PBEsol run on α-cristobalite SiO2(101) with 4.9 NH2 per nm², band of the N-C stretch of CH2 bonded to C and N (mixed with the N-C stretch of CH3 bonded to N; skeletal bend at Hf bonded to five N; 2 modes per cell) at the reacting site after the step N-H* + Hf(NEtMe)4 → N-Hf(NEtMe)3* + HNEtMe, 1.6 nm² cell (remark: one of several forms of this termination; the product may have lower forms) finished: d_avg of the bonds involved in the stretching mode = 1.451 Å
PBEsol run on otherwise H-covered Si(001)-2×1, band of the Si-Si stretch of SiH3 bonded to Si (mixed with the motion of the slab's own bonds; one mode per cell) at the reacting site after the step Si2H6(g) → SiH3* + SiH3* (at the two atoms of one dimer (bare Si and bare Ge)), 2.4 nm² cell (remark: the product may have lower forms) finished: d_avg of the bonds involved in the stretching mode = 2.349 Å